Computed values

BaCrPuN4 (barium chromium plutonium nitride) [P-1] | r2SCAN shifted to the HSE06 gap | refractive index in the long-wavelength limit: 2.70 | high-frequency dielectric constant ε∞: 7.30 | refractive index at 589 nm: 3.14 | long-wavelength Δn: 0.472 | birefringence (λ = 589 nm): 0.896 | direct absorption onset at α = 1 μm⁻¹: 1.98 eV